Calculated properties

- acetylacetone (enol) adsorbed on bare TiN(111), ending in Ti, molecular adsorption, coverage 1.08 nm⁻²: r2SCAN+rVV10 (remark: may include a change of the slab's magnetic state; the slab's magnetism is unchecked; the slab's magnetism is probably much exaggerated; at best metastable, as a reacted form is lower in r2SCAN+rVV10) closest bonding distance of adsorbate C to surface Ti 2.18 Å, closest bonding distance of adsorbate O to surface Ti 2.05 Å, closest bonding distance of adsorbate H to surface Ti 2.19 Å, largest-magnitude change in C-O bond length on adsorption (signed) 0.215 Å, largest change in C–C bond distance upon adsorption 0.126 Å, largest-magnitude change in O-H bond length on adsorption (signed) -0.062 Å